We ran r2SCAN+rVV10//rev-vdW-DF2 on an adlayer of SiH on Si-terminated C49-TiSi2(021) (axes a < c < b) (1.36 nm² cell) (remark: not checked against measurements) and found that its average formation energy per adsorbate at a coverage of 0.7 nm⁻², relative to gas-phase SiH4 and H2 is -0.69 eV, its average formation energy per adsorbate at a coverage of 2.2 nm⁻², relative to gas-phase SiH4 and H2 is -0.70 eV, its average formation energy per adsorbate at a coverage of 3.7 nm⁻², relative to gas-phase SiH4 and H2 is -0.57 eV, its average formation energy per adsorbate at a coverage of 5.9 nm⁻², relative to gas-phase SiH4 and H2 is -0.48 eV, its average formation energy per adsorbate at a coverage of 7.4 nm⁻², relative to gas-phase SiH4 and H2 is -0.48 eV and its average formation energy per adsorbate at a coverage of 9.6 nm⁻², relative to gas-phase SiH4 and H2 is -0.41 eV.